1. zinc-blende CdS (space group F-43m), +1% uniaxial strain along [001], other dimensions held: LAK theoretical energy band gap 1.71 eV; vs experiment: unstrained CdS (sphalerite, F-43m): band gap = 2.4 eV
2. LiAg2SbS4 (space group I-4), +0.5% uniaxial strain along [110]: DD-r2SCANH theoretical energy band gap 2.30 eV
3. Ga3AlP2As2 (space group R3m): PBE0 theoretical energy band gap 2.66 eV
4. La$_{2}$RuLi$_{3}$ intermetallic (space group R$\bar{3}$m): r2SCAN mean atomic volume 21.5 Å^3/atom
5. Y$_{3}$Ru$_{2}$Ga intermetallic (space group P4/mmm): PBEsol+DMFT largest lasting magnetic moment of any d shell in the paramagnetic regime 0.084 Bohr magnetons, largest instantaneous d-shell magnetic moment 1.451 Bohr magnetons, quasiparticle mass enhancement 1/Z 1.060
6. ordered PbSe$_{1.5}$S$_{0.5}$ (space group Fmm2): PBEsol (remark: doubtful: the cell and its end members may not have kept one structure) formation energy referenced to the I4/mcm phases of PbSe$_{2}$ and PbS$_{2}$ 10.22 meV/atom
7. HfOs$_{4}$Pt intermetallic (space group F$\bar{4}$3m): HSE06 (remark: without LO-TO splitting) highest-frequency Γ mode without LO–TO splitting 242 cm⁻¹
8. NbRuCuAl (space group F-43m): LDA formation energy per atom -0.29 eV/atom